Simulation summary

| Compound | Space group | Functional | Remark | Configurational energy (I41/amd ordering taken as zero) [meV per atom] |
|---|---|---|---|---|
| ordered CdS<sub>0.5</sub>Se<sub>0.5</sub> | Pmmn | r²SCAN+D4 | doubtful: it includes the strain energy of another functional's geometry | -1.585 |
| NaBiS2 | Pmmn | B3LYP | doubtful: it includes the strain energy of another functional's geometry | -16.07 |
| La<sub>2</sub>BiTe | Pmmm | PET-OMat-S (machine-learned potential) | - | 3.624 |
| ordered PbS<sub>0.5</sub>Te<sub>0.5</sub> | Cmmm | PBEsol | doubtful: it relaxed to a cell whose proportions differ from the given one's by over 8% | -28.43 |